Cu2O (Pn-3m), interstitial H, in its lowest form at each charge by r2SCAN (remark: the supercell may bias an open shell's anisotropy; not checked against measurements) -> lowest (most negative or least positive) strain derivative of the formation energy among defect orientations, (001) biaxial tension, q = 0 -19 meV/%, max. slope of formation energy vs. (001) biaxial tensile strain across orientational variants of the defect, charge 0 27 meV/%, dE_f/dε for uniaxial stress ∥ [110] (ε > 0 in tension, q = 0, min. over orientations) -4 meV/%, strain derivative of the defect formation energy for uniaxial stress along [110] (tensile strain positive), charge state 0, maximum over defect orientations 6 meV/%
HfZrO4 (Pc), W on Hf's site next to interstitial O, an ordered alloy, in its lowest form at each charge by HSE06 (remark: the supercell may bias an open shell's anisotropy; not checked against measurements) -> strain derivative of the defect formation energy, dE_f/dε, for biaxial tension in the (001) plane, q = -1, EF at the VBM -42 meV/%, dE_f/dε (uniaxial stress ∥ [100], tensile ε > 0, q = -1, EF = E_VBM) -25 meV/%
InGaZnO₄ (#10), Mn-for-Ga substitution, cations ordered, energetically most favourable configuration at each charge by r2SCAN (remark: the supercell may bias an open shell's anisotropy; not checked against measurements) -> rate of change of formation energy with (001) in-plane biaxial tensile strain at charge 0 -73 meV/%, formation energy change per unit tensile strain under [100] uniaxial stress, defect charge 0 -17 meV/%
α-Al2O3 (R-3c), Si on Al's site next to a vacancy of Al, in its lowest form at each charge by HSE06 (remark: the supercell may bias an open shell's anisotropy; not checked against measurements) -> rate of change of formation energy with (001) in-plane biaxial tensile strain at charge 0 83 meV/%, dE_f/dε for uniaxial stress ∥ [100] (ε > 0 in tension, q = 0, min. over orientations) 15 meV/%, strain derivative of the defect formation energy for uniaxial stress along [100] (tensile strain positive), charge state 0, maximum over defect orientations 44 meV/%